Calculated properties

| Crystal | System | Functional | Bader partial charge on the reacting Ru atom in the transition-state structure [e] | Bader partial charge on the reacting C atom in the transition-state structure [e] | Bader partial charge on the reacting H atom in the transition-state structure [e] |
|---|---|---|---|---|---|
| clean (0001) surface of ruthenium | reaction SiMe2Cl2 → C2H5Cl2Si* + H* (by C-H scission; SiMe2Cl2 = dichlorodimethylsilane), 1.01 nm² cell | r²SCAN+rVV10 | 0.04 | -1.00 | 0.00 |